compound, symmetry, theory, remark, formation energy [eV per atom]
Zr8CoNi3, "P422, tetragonal", PET-OMat-S (machine-learned potential), -, -0.31
TiTaSi2, "P2/m, monoclinic", r2SCAN+SOC, -, -0.16
ZnGa2Te2Se2, C2, GGA-PBEsol, -, -0.46
YGa2AlN4, "Pmm2, orthorhombic", SevenNet-0 (machine-learned potential), -, -0.88
Pb4Bi, "P-3m1, trigonal", PET-OMat-S (machine-learned potential), -, 0.04
MgY2Ag, Fm-3m, PET-OMAD-S (machine-learned potential), -, -0.18
Li2ScTlS2Se2, "P1, triclinic", DFT-LDA, doubtful: it includes the strain energy of another functional's geometry, -1.08
GaAl2InAs2PSb, "Pm, monoclinic", DFT-LDA, -, -0.29
antifluorite Mg2C, -, MS2, -, 0.22
Hf5NbAu2, P-4m2, PET-OMAD-S (machine-learned potential), -, -0.30
TiNb2TaC3, R3m, r2SCAN meta-GGA, -, -0.73
Hg2Pb2AsP2Sb, C2, HSE06 hybrid DFT, -, 0.14